We ran r²SCAN+rVV10 on LiGeSbTe₃ in R3m, #160 (remark: without LO-TO splitting) and found that its highest phonon wavenumber at q = 0 (without LO–TO splitting) is 313 cm^-1.
When Sr₂Na₂TeS₄ in C2/m, #12 is calculated with r²SCAN (remark: without LO-TO splitting), the highest phonon wavenumber at q = 0 (without LO–TO splitting) is 252 cm^-1.
We ran r²SCAN+rVV10 on Na2SrZnSb2 in Pmc21 (remark: without LO-TO splitting) and found that its highest phonon wavenumber at q = 0 (without LO–TO splitting) is 205 cm^-1.
When BeSiS in Pnma, #62 is calculated with r²SCAN (remark: without LO-TO splitting), the highest phonon wavenumber at q = 0 (without LO–TO splitting) is 643 cm^-1.
When ZnBe3Te4 in P-4m2 is calculated with r²SCAN (remark: without LO-TO splitting), the highest phonon wavenumber at q = 0 (without LO–TO splitting) is 513 cm^-1.
Measurements on Nb2O5 (C2/m) find a highest zone-centre phonon of 995 cm⁻¹ (N, 298 K). When R-niobia is calculated with r²SCAN (remark: without LO-TO splitting), the highest phonon wavenumber at q = 0 (without LO–TO splitting) is 825 cm^-1.
When KCuSe in P63/mmc is calculated with r²SCAN+rVV10 (remark: without LO-TO splitting), the highest phonon wavenumber at q = 0 (without LO–TO splitting) is 197 cm^-1.
We ran r²SCAN on Na₃Lu₂P₃O₁₂ in C2/c, #15 (remark: without LO-TO splitting) and found that its highest phonon wavenumber at q = 0 (without LO–TO splitting) is 1163 cm^-1.
We ran r²SCAN on SrSiTeO₆ in P312, #149 (remark: without LO-TO splitting) and found that its highest phonon wavenumber at q = 0 (without LO–TO splitting) is 754 cm^-1.
We ran r²SCAN on BaOHF in Pmn2₁, #31 (remark: without LO-TO splitting) and found that its highest phonon wavenumber at q = 0 (without LO–TO splitting) is 3638 cm^-1.
We ran r²SCAN+rVV10 on Li₃NaI₄ in Pmn2₁, #31 (remark: without LO-TO splitting) and found that its highest phonon wavenumber at q = 0 (without LO–TO splitting) is 317 cm^-1.
We ran r²SCAN+rVV10 on ZnSb₂ in P4₃2₁2, #96 (remark: without LO-TO splitting) and found that its highest phonon wavenumber at q = 0 (without LO–TO splitting) is 198 cm^-1.
We ran r²SCAN on WHfBi₂O₈ in C2, #5 (remark: without LO-TO splitting) and found that its highest phonon wavenumber at q = 0 (without LO–TO splitting) is 975 cm^-1.
We ran r²SCAN on disodium tellurite (Na₂TeO₃) in Cc, #9 (remark: without LO-TO splitting) and found that its highest phonon wavenumber at q = 0 (without LO–TO splitting) is 712 cm^-1.
We ran r²SCAN on BaHAsO₃ in P2₁/m, #11 (remark: without LO-TO splitting) and found that its highest phonon wavenumber at q = 0 (without LO–TO splitting) is 3662 cm^-1.
When sodium tetrachlorogallate (NaGaCl₄) in I-4, #82 is calculated with r²SCAN+rVV10 (remark: without LO-TO splitting), the highest phonon wavenumber at q = 0 (without LO–TO splitting) is 371 cm^-1.